First-principles data

We ran PBE+U on NaAg$_2$NiF$_6$ in P1, no. 1 and found that its a is 5.633 Å, its lattice constant b is 5.683 Å and its c lattice constant is 6.020 Å.

We ran rev-vdW-DF2 on ZnGe2SnTe5 in P3m1 and found that its a is 4.227 Å, its c lattice constant is 16.19 Å, its crystallographic density D$_x$ is 6.411 g/cm3 and its average nearest-neighbour interatomic distance is 2.887 Å.

In the lab, GaAs (F-43m) shows a = 5.653 Å (zincblende, 300 K) and a density of 5.318 g/cm³ (cubic, 300 K). When zinc-blende GaAs in F-43m is calculated with DFT (PBEsol), the a is 5.661 Å, the crystallographic density D$_x$ is 5.296 g/cm3, the average nearest-neighbour interatomic distance is 2.451 Å, the shortest Ga–neighbor distance in the first coordination shell is 2.451 Å and the maximum distance from Ga to its first-shell neighbors is 2.451 Å.

We ran DFT (LDA) on Sc$_2$In$_2$GaN$_5$ in R3m, no. 160 (ε$_{biax}$ = +1.5% in the (0001) plane) and found that its a is 3.225 Å, its c lattice constant is 37.84 Å, its crystallographic density D$_x$ is 6.715 g/cm3, its average nearest-neighbour interatomic distance is 2.229 Å, its shortest In–neighbor distance in the first coordination shell is 2.296 Å and its maximum distance from In to its first-shell neighbors is 2.317 Å.

We ran DFT (PBE) on SrPbZr$_2$O$_6$ in Pmm2, no. 25 ([010] axis strained uniaxially by -3.6%) and found that its a is 4.159 Å, its lattice constant b is 8.048 Å, its c lattice constant is 4.406 Å, its crystallographic density D$_x$ is 6.454 g/cm3, its average nearest-neighbour interatomic distance is 2.138 Å and its shortest Pb–neighbor distance in the first coordination shell is 2.507 Å.

When Pb$_3$HfSn$_2$S$_9$ in Cmmm, no. 65 is calculated with DFT (r2SCAN), the a is 6.970 Å, the lattice constant b is 22.10 Å, the c lattice constant is 4.903 Å, the crystallographic density D$_x$ is 5.832 g/cm3 and the average nearest-neighbour interatomic distance is 2.580 Å.

When Nb$_2$MoSi$_6$ in C222, no. 21 (ε$_{biax}$ = -2.25% in the (001) plane) is calculated with DFT (r2SCAN), the a is 4.610 Å, the lattice constant b is 8.068 Å, the c lattice constant is 6.605 Å, the crystallographic density D$_x$ is 6.087 g/cm3, the average nearest-neighbour interatomic distance is 2.555 Å and the shortest Nb–neighbor distance in the first coordination shell is 2.592 Å.

In experiments on unstrained MoN (hexagonal), the density is 9.18 g/cm³ (theoretical density). We ran DFT (PBEsol) on NiAs-type MoN in P63/mmc (+1% biaxial strain in the (0001) plane) and found that its a is 2.858 Å, its c lattice constant is 5.618 Å, its crystallographic density D$_x$ is 9.191 g/cm3, its average nearest-neighbour interatomic distance is 2.167 Å, its shortest N–neighbor distance in the first coordination shell is 2.167 Å and its maximum distance from N to its first-shell neighbors is 2.167 Å.